compound	space group	system	method	ionization energy [eV]
magnesium cadmium nitride (Mg2CdN2)	I4/mmm, no. 139	(110) face, slab thickness = 6.6 Å	LDA	4.33
LaSSeTl	R3m, no. 160	(11-20) face, slab thickness = 6.4 Å	rMS-RPBEl	4.13